Simulation summary

When brittle cleavage along a (111) sheet of Sn solutes occupying Ge lattice sites in Ge (No. 227) (Γ_Sn = 1.79 nm⁻² (1 per 4 primitive 2D cells), cell charge q = 0, cleaved between atomic planes spaced by 2.46 Å) is calculated with r²SCAN (remark: not checked against measurements; less certain, as the guest may lift the face's reconstruction), the change in relaxed work of separation per Sn atom (bulk-to-surface segregation energy, negative if embrittling) is -0.43 eV, the relative change in relaxed W_sep vs. the pure crystal is -5.2 % and the relaxed work of separation W_sep (both surfaces combined) is 2.21 J m⁻².